DFT results

We ran r2SCAN+D4 on Au1 Si3 Sr1 (space group I4mm) and found that its average volume per atom is 19.2 Å^3/atom.